r²SCAN predicts that monoclinic Mg5Se4SrTe2 (space group C2) has a conduction-band effective mass of 0.36 mₑ. r2SCAN+rVV10 predicts that an anatase-type NOTa(1 0 0) slab (7.8 Å thick layer) has a surface energy σ of 1.24 J/m². GW (G0W0@r2SCAN) predicts that a neutral Al-on-Ga antisite defect (site 2 of 5) in trigonal Al3Ga5S4Se4 (space group P3m1) (48-atom host supercell) has a calculated largest energy gap near the Fermi level of 1.782 eV and a calculated energy gap between occupied and unoccupied states of 1.782 eV. r2SCAN+rVV10 predicts that the (110) surface of Cr4Rh4Ni5 (space group I4/m) (6.5 Å film) has a net magnetization of 0.94 μB/atom. GGA-PBEsol predicts that a tetragonal MoRuV(1 0 0) slab (space group P4/nmm) (4.5 Å thick layer) (remark: doubtful) has a D(E) averaged from about 0.2 eV below to about 0.2 eV above E_F of 1.394 states/eV per atom. HSE predicts that orthorhombic BiSc5Si2 (space group Fmmm) has a D(E) averaged from about 0.4 eV below to about 0.4 eV above E_F of 0.820 states/eV per atom. PET-MAD-S 1.6 (machine-learned potential) predicts that a neutral N interstitial defect in trigonal C2P2TiV3 (space group P3m1) (32-atom cell, chemical potentials of the pure elements) has a defect formation enthalpy ΔH_f of 2.07 eV. GGA-PBEsol predicts that a trigonal F6Li2Nb(11-20) slab (space group P-31m) (9.9 Å thick layer) has a D(E) averaged from about 0.2 eV below to about 0.2 eV above E_F of 1.330 states/eV per atom.